DFT results

* ordered Zr<sub>0.5</sub>Ti<sub>0.5</sub>GeO<sub>4</sub> (I-4): WC (remark: doubtful: it includes the strain energy of another functional's geometry) excess enthalpy over a mechanical mixture of I41/a ZrGeO<sub>4</sub> and I41/a TiGeO<sub>4</sub> 15.17 meV/atom